diamond(001)-2×1 with the rest of the surface covered by H, reaction PH2* → PH* + H* (decomposition of an adsorbed fragment; the group's H moves to a surface C atom that is bonded to its site) at the two atoms of one dimer (C-PH2 and bare C), in-plane supercell area 1.01 nm² by r2SCAN+rVV10 -> bond distance of the new H-C bond in the product state 1.09 Å